DD-PBE0 on HSE06 geometries run on β-Ga2O3 (C2/m, No. 12), N-vacancy pair (N_O–V_O), charge +2, spin 1/2, on the O site with 4 Ga at a mean 2.01 Å and the O site with 3 Ga at a mean 1.87 Å, about C1 symmetry, nucleus: Ga with 3 O at 1.84 to 1.87 Å and 1 N at 1.89 Å, 1.89 Å from the atom with the most spin finished: nuclear quadrupole coupling constant (NQCC) of gallium-69 = 13.2 MHz, net spin within the atom's Voronoi cell = -0.001 electrons